DFT results

We ran DFT (r2SCAN) on Sr2Ni4GeP3 (space group P4mm, no. 99) and found that its L* is 73, its CIELAB a* (+ red, − green) is 4, its CIE 1976 b* coordinate is 15 and its C* (CIELAB color) is 15.